DFT results

Crystal & Case & Method & Remark & (0/2-) defect level below the bottom of the conduction band [eV] & (0/-) defect level below the bottom of the conduction band [eV] & (-/2-) defect level below the bottom of the conduction band [eV] \\
\hline
interstitial O2 in a-InGaZnO4 (cooling rate 3 K/ps) & cavity-adjacent position occupied in the 0 charge state by spin-triplet O2, both O atoms uncoordinated by metal & r2SCAN meta-GGA & a learned potential made the glass; not checked against measurements, and a related check on crystals missed; one site in one model & 0.28 & 0.36 & 0.19 \\